r²SCAN+rVV10 run on C7H5N4Tl [C2/c, no. 15] finished: elastic constant C11 = 25.6 GPa, elastic constant C12 = 14.2 GPa, elastic constant C13 = 16.1 GPa, elastic constant C22 = 20.3 GPa, elastic constant C23 = 12.7 GPa, elastic constant C33 = 25.0 GPa
DFT (r2SCAN) run on Sc7In [Fm-3m] finished: elastic constant C11 = 81.6 GPa, elastic constant C12 = 46.1 GPa, elastic constant C44 = 52.8 GPa
DFT (r2SCAN) run on Ca2CuAu3Ga4 [P-4m2] finished: elastic constant C11 = 114 GPa, elastic constant C12 = 53.2 GPa, elastic constant C13 = 78.6 GPa, elastic constant C33 = 125 GPa, elastic constant C66 = 20.9 GPa
DFT (r2SCAN) run on Al3CoSc8 [P6_3mc, no. 186] finished: elastic constant C11 = 140 GPa, elastic constant C12 = 46.4 GPa, elastic constant C13 = 39.8 GPa, elastic constant C33 = 115 GPa, elastic constant C44 = 53.5 GPa
DFT (r2SCAN) run on Ni17Ca5Ge8 [Amm2, no. 38] finished: elastic constant C11 = 239 GPa, elastic constant C12 = 81.7 GPa, elastic constant C13 = 77.9 GPa, elastic constant C22 = 181 GPa, elastic constant C23 = 98.2 GPa, elastic constant C33 = 157 GPa
DFT (r2SCAN) run on V6SiC3 [P21/m] finished: elastic constant C44 = 142 GPa, elastic constant C55 = 109 GPa, elastic constant C66 = 131 GPa, elastic constant C15 = 5.8 GPa, elastic constant C25 = 12.2 GPa, elastic constant C35 = -52.3 GPa
DFT (r2SCAN) run on WCu2O4 [P-1, no. 2] finished: elastic constant C44 = 24.3 GPa, elastic constant C55 = 26.7 GPa, elastic constant C66 = 27.4 GPa, elastic constant C14 = -0.5 GPa, elastic constant C15 = -14.5 GPa, elastic constant C16 = -35.1 GPa
DFT (r2SCAN) run on BeK2O2 [P2_1/c, no. 14] finished: elastic constant C11 = 73.0 GPa, elastic constant C12 = 38.1 GPa, elastic constant C13 = 24.0 GPa, elastic constant C22 = 50.3 GPa, elastic constant C23 = 31.7 GPa, elastic constant C33 = 58.4 GPa